Calculated properties

Q: What does r²SCAN+rVV10//rev-vdW-DF2 give for the reaction RhH(CO)4* → Rh(CO)4* + H* on Rh(111) precovered with 6.0 CO per nm² (1.01 nm² cell) (remark: this method puts whole depositions too far uphill; a ligand is bound by another atom than usual; an adsorbed state may be short-lived; it may split as it lands; the layer rearranges into a higher form than its reference, and a lower one may exist; the slab's lower magnetic state isn't used)?
A: The reaction energy relative to isolated adsorbed species, without coadsorbate interactions is -0.82 eV.